DFT results

optB86b-vdW gives a bilayer of α-In2Se3-type Al2Se3 (fourfold side down) in AbBcA AcCbA stacking (stacking listed bottom to top, anions in uppercase) (remark: not checked against measurements; rough, as the gap is nearly or fully closed; sensitive to the choice of valence shells) an energy relative to the AbBcA BaAcB stacking of 73.00 meV per unit cell and an interlayer distance between facing atomic planes of 3.874 Å.